{"compound": "monoclinic HfO2(001) on amorphous SiO2", "system": "Hf atom (bonded to 5 O at 1.94 to 2.21 Å; 2.7 Å from the defect's centre; 1.3 Å into the monoclinic HfO2 from the interface) at interstitial H (charge +1; 0.5 Å into the amorphous SiO2 from the interface) in a stack", "method": "HSE06 ΔSCF", "remark": "atoms' shifts narrowly missed their lab check; one small model of the interface; the frozen core made Hf's shifts 21% too large in test molecules", "Hf 4f core-level shift relative to the mean binding energy inside the defect-free monoclinic HfO2 [eV]": 1.08}